Computed values

The (101̄1) facet of rhombohedral PtAu₈Ag₆ in R3̄, rhombohedral (11.7 Å thick film) was studied in r²SCAN, where its electronic DOS in a window of about ±0.2 eV centered on the Fermi energy equals 0.259 states/eV per atom. Within TASK, the (100) facet of tetragonal Si₇C in I4̄2m, tetragonal (7.8 Å thick film) is found to have an E_vac − E_CBM of 4.70 eV. Within DSH, hexagonal Na₃Ca₃InP₄ in P6₃mc, hexagonal is found to have a calculated largest energy gap near the Fermi level of 2.015 eV and a calculated HOMO-LUMO gap of 2.015 eV. tetragonal ZnHfN₂ in I4̄2d, tetragonal was studied in HSE06, where its calculated largest energy gap near the Fermi level equals 3.247 eV and its calculated HOMO-LUMO gap equals 3.247 eV. Cd4Zn3S7 in Imm2 was studied in r²SCAN, where its unit cell dimension a equals 3.980 Å, its length of lattice vector b equals 3.980 Å and its cell length c equals 40.18 Å. Within HSE12s, the (100) surface of Hf2RuSi2 in P4/mbm (12.5 Å film) is found to have an electronic DOS in a window of about ±0.2 eV centered on the Fermi energy of 0.432 states/eV per atom. Within LDA, the (110) facet of cubic cadmium(II) selenide in F4̄3m, cubic (6.5 Å thick film) is found to have a calculated E_g^dir of 1.446 eV. Experiment gives bulk CdSe (zincblende, F-43m) a band gap of 1.7 eV (300 K). monoclinic Ca₂ScCu₉ in C2/m, monoclinic was studied in PBEsol (remark: without LO-TO splitting), where its maximum zone-center phonon frequency (no LO-TO splitting) equals 285 cm^-1. monoclinic Y₂Cu₃AlGa in Cm, monoclinic was studied in PBEsol, where its electronic DOS in a window of about ±0.4 eV centered on the Fermi energy equals 0.572 states/eV per atom, its G_Hill equals 41.38 GPa, its Young's modulus (Voigt–Reuss–Hill average) equals 107.9 GPa, its maximum zone-centre phonon frequency ω_max of the modelled cell equals 313.6 cm^-1, its mixing enthalpy with respect to C2/m Y₂Cu₃Ga₂ and C2/m Y₂Cu₃Al₂ equals 3.357 meV/atom and its Hill-averaged Poisson ratio equals 0.304. Within vdW-DF-C09, the (010) facet of monoclinic La₂Ni₂Ga in C2/c, monoclinic (11.0 Å thick film) (remark: doubtful: it includes the strain energy of another functional's geometry) is found to have a surface formation energy of 1.58 J m⁻². Within r²SCAN, Mo3Ga3B in Imm2 is found to have a cell volume per atom of 13.8 Å3/atom. Within r²SCAN, the (110) surface of BaTa2O6 in C2/m (14.3 Å film) is found to have an E_vac − E_CBM of 2.16 eV.